Calculated properties

1. reaction Al(CH3)2Cl* → Al(CH3)2* + Cl* on Al-terminated γ-TiAl(110) precovered with 8.8 CH3 per nm², 1.37 nm² cell: RPBE//rev-vdW-DF2 (remark: the layer has a lower arrangement that the search missed; the barrier may be too high, as the path starts above the reactants' lowest state; the saddle has no imaginary mode on a rigid slab; the surface itself rearranges; counts from the reactant's rearranged layer; the top may be too high, as its layer is in a higher form than the reactant's; the search may have missed a lower arrangement of the layer; may include a further rebuilding of the surface; the layer is metastable) transition-state level on the energy profile, with the gas-phase reactant as zero 2.97 eV
2. α-cristobalite SiO2(101) with a single-silanol density of 4.9 nm⁻², reaction O-H* + Ti(C5Me5)(OMe)3 → O-Ti(OMe)3* + C5Me5H (first ligand exchange), 1.63 nm² cell: transition-state theory on r2SCAN+rVV10 (remark: this method missed its lab check on barriers) log10 of the rate constant (s⁻¹) for reaction from the adsorbed state at 100 °C -1.7, log10 of the rate constant (s⁻¹) for reaction from the adsorbed state at 200 °C 1.4, log10 of the rate constant (s⁻¹) for reaction from the adsorbed state at 300 °C 3.4, log10 of the rate constant (s⁻¹) for reaction from the adsorbed state at 400 °C 4.8
3. F-43m GaAs with [Y_Ga] = 1.4×10²¹ cm⁻³ (6.25% of Ga sites), periodic array of neutral dopants, at the undoped r2SCAN lattice, no spin-orbit coupling: HSE06 on r2SCAN geometries (remark: not checked against measurements) average energy of the second-lowest Y d state in the conduction band above the valence-band edge 4.67 eV, lower band edge of the next-to-lowest Y d level inside the conduction band, above EV 4.57 eV, maximum energy of the second-lowest Y d level within the conduction band above the VBM 4.74 eV, occupation of the second-lowest conduction-band Y d level 0.0 %, Y projection of the second-lowest Y d-like band in the CB 44 %
4. gaseous BMe2, name: dimethylboron: binary-encounter-Bethe (BEB) theory on G0W0 levels//ωB97X-D3(BJ) (remark: this method missed its lab check) σ_max (total electron-impact ionization) 8.75 Å²
5. Ge(111), with one H on each top Ge atom, ordered monolayer of the alkyne C8H6 (Ge-H* + R-C≡CH → Ge-CH=CHR*, R = phenyl): r2SCAN+rVV10 on rev-vdW-DF2 geometries (remark: not checked against measurements; a small difference, which magnifies errors) energy change per molecule added on taking the packing density from 3.61 to 4.81 per nm² (negative if energy is released) -2.3 eV
6. monoclinic HfO2 in P2_1/c, No. 14, C_O–Sn_Hf, on the O site with 3 Hf neighbours at a mean 2.08 Å, net spin 0 μB at charge +2 and 1 μB at charge +1, in a metastable form at charge +1: DD-r2SCAN (remark: it has rearranged away from the named sites; one charge is never the lowest (negative U); the host also self-traps holes; such values missed their lab check) luminescence band width at 0 K for capture of a hole by the defect with charge +1 0.49 eV
7. GaAs(110) slab, initially bare, with H surface coverage of 13.3 atoms per square nanometre, reaction 1/2 H2(g) → H(surface), 1.35 nm² cell: HSE06//r2SCAN+rVV10 (remark: r2SCAN+rVV10 missed its lab check on metals; a rebuilt layer, which a real surface needn't reach) mean ΔE_rxn from zero up to this coverage 0.02 eV, mean reaction energy between 11.8 nm⁻² and this coverage 0.28 eV
8. an N dangling bond (backed by two Si) with added H near the interface of Si3N4 on the polar faces of GaN, 3.4 Å into the amorphous Si3N4 from interface 2, the N face, (000-1), of GaN against Si3N4: r2SCAN (remark: one site in one model; shallow levels aren't counted; a lower structure may be missing; a form with H as a separate proton is probably lower) sole stable charge state within the GaN band gap 0.00 e
9. bare (10-10) surface of wurtzite ZnO, ligand transfer O* + SiF4 → O-SiF3* + F*, which hands F to a top Zn atom (originally bonded to 3 O), 1.34 nm² cell: transition-state theory on rev-vdW-DF2//r2SCAN+rVV10 (remark: not checked against measurements; a higher saddle may lie on the way; the saddle covers only a later part of the step) log10 of the rate constant (s⁻¹) from the adsorbed state at 150 °C 8.2, log10 of the rate constant (s⁻¹) from the adsorbed state at 250 °C 9.1, log10 of the rate constant (s⁻¹) from the adsorbed state at 350 °C 9.8
10. amorphous In-Ga-Zn-O (In:Ga:Zn = 3:1:1), O atom (bonded to 2 In and 2 Zn; 3.19 Å from the defect) at interstitial H (charge -1; as H on metal; nearest metals Zn at 1.6 Å, Ga at 1.8 Å, In at 3.1 Å, In at 3.3 Å and In at 3.3 Å): r2SCAN (remark: not checked against measurements; a learned potential made the glass; usually not the lowest form at this charge; without the cell's charged background, about 0.2 eV higher per unit of positive charge; with the core hole its sign may differ) initial-state chemical shift of the O 1s binding energy from its mean in the defect-free film 0.23 eV, initial-state O 1s core-level shift (CLS) from the same atom's binding energy in the pristine structure 0.06 eV
11. non-crystalline In-Ga oxide of metal composition In:Ga = 1:2, O atom (neighbours Ga at 1.84 Å (which has 4 O), Ga at 1.86 Å (4 O), Ga at 2.00 Å (5 O)), defect-free, quenched sample 5, 1 eV broadening, energy scale calibrated to ZnO's measured peak: r2SCAN with half a core hole (remark: not checked against measurements; a learned potential made the glass) O K-edge absorption cross section at the 1st of 4 peaks 0.89 Mb, O K-edge absorption cross section at the 2nd of 4 peaks 0.99 Mb, O K-edge XANES intensity at the top of peak 3 of 4 (as a cross section) 0.95 Mb, O K-edge XAS intensity at the top of peak 4 of 4 (as a cross section) 0.55 Mb
12. HCOOH(ads) → HCO(ads) + OH(ads) on O-covered Ru(0001), initial O coverage 5.9 atoms nm⁻², 1.02 nm² cell: rev-vdW-DF2 (remark: the barrier may be too high, as the path starts above the reactants' lowest state) length of the breaking C-O bond in the transition state 1.99 Å, magnitude of the imaginary frequency at the transition state in the rigid-slab approximation 248 1/cm, net Bader charge of the adsorbate at the transition state -0.66 e, ZPE correction to the forward barrier -0.08 eV
13. zinc-blende GaP in F-43m, Hg on Ga's site, in its lowest form at each charge: r2SCAN (remark: not checked against measurements) lowest principal value of the force dipole tensor at defect charge q = 0 (positive when it dilates the crystal) 0.2 eV, middle principal value of the elastic dipole tensor Pij at q = 0 (positive = expands the crystal) 6.8 eV, maximum eigenvalue of the elastic dipole tensor Pij for q = 0 (positive = expansive) 6.8 eV
14. 4H-SiC in P63mc, B on C's site next to Si on C's site, 4H polytype, charge 0, spin 1/2, on the quasi-cubic site of C and the quasi-cubic site of C, about C1 symmetry, nucleus: Si with 3 C at 1.88 to 1.89 Å and 1 B at 1.98 Å, 1.98 Å from the atom with the most spin: DD-PBE0 on HSE06 geometries site spin magnetisation (Voronoi-cell integration) 0.083 electrons
15. 3C-Ag, migration of the In_Ag–V_Ag pair, path: the lowest for long-range travel: RPBE activation barrier for hopping 0.55 eV
16. the reactant complex of the gas-phase ligand exchange Ru(MeCp)2 + Al(CH3)3 → Ru(MeCp)(CH3) + Al(MeCp)(CH3)2, singlet: ωB97X-D3(BJ) Ru–C distance (bond broken in the reaction) 2.15 Å, MBO of the Ru–C bond that breaks in the reaction 2.47, Al–C distance (bond broken in the reaction) 1.98 Å, MBO of the Al–C bond that breaks in the reaction 1.06, Ru-C bond distance (bond that forms during the reaction) 3.90 Å, MBO of the Ru–C bond that forms in the reaction 0.00